We ran HSE06 on germanium dioxide in P2₁/c, no. 14 and found that its formation energy is -1.67 eV/atom. As measured, GeO2 (phase not stated) has a formation enthalpy of -580 kJ/mol (298 K).

When Cu₃Ni₃Te in C2/m, no. 12 is calculated with r2SCAN, the formation energy is -0.03 eV/atom.